First-principles data

We ran GGA-PBEsol on MnFeCoNi5 (Amm2) and found that its bulk modulus B<sub>0</sub> is 212 GPa.

When HfMo2VO8 (C222) is calculated with PET-OMat-S (machine-learned potential) (remark: not the ground state), the bulk modulus B<sub>0</sub> is 172 GPa.

When trigonal TeAsBr (#156) is calculated with rev-vdW-DF2, the bulk modulus B<sub>0</sub> is 29 GPa.

We ran rev-vdW-DF2 on AlInSi2Te6 (P312) and found that its bulk modulus B<sub>0</sub> is 28 GPa.

When cubic gold monosulfide (#225) is calculated with rev-vdW-DF2, the bulk modulus B<sub>0</sub> is 113 GPa.

When tetragonal Sc<sub>5</sub>HfCu<sub>4</sub> (#123) is calculated with r²SCAN, the bulk modulus B<sub>0</sub> is 91 GPa.

Experimentally, CdTe (F-43m) has a bulk modulus of 42.9 GPa. We ran PET-OMat-S+D3(BJ) (machine-learned potential) on rhombohedral cadmium telluride (#166) and found that its bulk modulus B<sub>0</sub> is 17 GPa.

We ran SevenNet-0 (machine-learned potential) on BaCa2ScO4F (I4/mcm) and found that its bulk modulus B<sub>0</sub> is 82 GPa.